Simulation summary

hybrid DFT (HSE06) gives Ba2MnZn2As2O2 (space group #139) (+1% biaxial strain in (001), no Poisson relaxation) a magnetization M of 0.55 μ_B/atom.
SOGGA gives CoCu (space group P63/mmc) a magnetization M of 0.78 μ_B/atom.